Calculated properties

We ran PBE on ordered Si0.125Ge0.875 [Pmm2] (+0.5% biaxial strain in the (001) plane) and found that its distance from Si to its farthest first-shell neighbor is 2.465 Å and its lattice strain Δd/d0 of the (001) planes is -0.206 %.
We ran PBE on ordered Sn0.5Si0.5O2 [C2] (-1% biaxial strain in the (001) plane) and found that its distance from Si to its farthest first-shell neighbor is 1.643 Å and its lattice strain Δd/d0 of the (001) planes is 0.349 %.
We ran PBE on Zr2TiMoSi8 [P2] (+2% uniaxial strain along [100]) and found that its distance from Si to its farthest first-shell neighbor is 2.965 Å and its mean lateral strain ε_lat is -0.490 %.
When PtPdSi2 [Pmn21] (-3% uniaxial strain along [010]) is calculated with r2SCAN, the distance from Si to its farthest first-shell neighbor is 2.801 Å and the mean lateral strain ε_lat is 0.938 %.
We ran PBEsol on PdNi3Sn2Si2 [Pm] (-0.5% biaxial strain in the (001) plane) and found that its distance from Si to its farthest first-shell neighbor is 2.481 Å and its lattice strain Δd/d0 of the (001) planes is 0.695 %.
When SnGeSi2O8 [C2] (+2% biaxial strain in the (010) plane) is calculated with r2SCAN, the distance from Si to its farthest first-shell neighbor is 1.627 Å and the lattice strain Δd/d0 of the (010) planes is -0.647 %.
We ran PBE on CoRu3Si4 [Pm] (at 2 GPa) and found that its distance from Si to its farthest first-shell neighbor is 2.945 Å and its (V − V0)/V0 is -0.939 %.
When Pt2PdNiSi4 [Pm] (+2.4% biaxial strain in the (100) plane) is calculated with PBE, the distance from Si to its farthest first-shell neighbor is 2.920 Å and the lattice strain Δd/d0 of the (100) planes is -1.816 %.